compound, symmetry, case, theory, remark, effective mass of electrons [mₑ]
GaScN2, P-3m1, -, hybrid DFT (HSE06), -, 0.25
As4SiS8, "F-43m, #216", external pressure of 4.5 GPa, TASK, -, 0.43
C6N4 (ethenetetracarbonitrile), "P21/c, #14", -0.8% isotropic strain within the (010) plane, rev-vdW-DF2, -, 1.44
C4OS5, "Pc, #7", external pressure of 4 GPa, DFT (LDA), -, 1.29
Ag2PtF6, "P-3m1, #164", -, SCAN, -, 1.24
C14H8S2, "P21/c, #14", external pressure of 8 GPa, optB88-vdW, -, 1.17
MgZn5Se2Te4, "P3m1, #156", +2.4% isotropic strain within the (0001) plane, hybrid DFT (HSE06), -, 0.15
Se2S, P21, at 4 GPa, GLLB-SC, -, 0.31
Li6PO5I, "F-43m, #216", "(001) in-plane biaxial strain of +3%, no out-of-plane cell relaxation", DFT (LDA), -, 0.52
BTe, Fmm2, -, DFT (LDA), -, 0.37
C12H14N4O6Zn, "P-1, #2", -, HSE06+D3(BJ), -, 1.79
Cd3Mg4SSe6, "Cm, #8", -, DFT (PBEsol), -, 0.15
GeSi7, "Cm, #8", -0.8% isotropic strain within the (010) plane, DFT (PBEsol), -, 0.26
Sn2TiO4, "P42/mbc, #135", -1.5% [110] uniaxial strain, DFT (r2SCAN), -, 1.42
BrI, Cmcm, "-3% biaxial strain in the (001) plane, other dimensions held", rev-vdW-DF2, doubtful: it relaxed to a cell whose proportions differ from the given one's by over 8%, 0.70
InAt, Fm-3m, -, DFT (LDA), -, 0.20
ScBiO3, "C2/m, #12", -, N12, -, 1.24
Zn2Hf7O16, R-3, -, DFT (PBEsol), -, 0.50
BaGaBO4, "Pnma, #62", in the unit cell of PbGaBO4, TASK, -, 0.67
Ba2AuO2F, "R-3m, #166", -, DFT (PBEsol), -, 0.73
MgGeIn2Sb2O8, "Cm, #8", in the unit cell of MgGeAl2In2O8, GAM, -, 0.58
CaCu2In2S5, P1, -, DFT (r2SCAN), -, 0.17
Cs3NbO4, "Imm2, #44", -, LDA+U, -, 0.52
Mg2HfGeO6, "R3, #146", +3.6% axial strain along [0001] at fixed cross-section, SCAN, -, 0.45